DFT (r2SCAN) predicts that boron at a coherent Σ3 (111)[1-10] twin boundary in face-centered cubic iridium (areal solute density 1.3 atoms/nm²) (remark: this method missed its lab check; the solute's site lies off the boundary plane) has a segregation energy from its most stable site in bulk Ir (negative if bound) (most stable site) of 0.02 eV.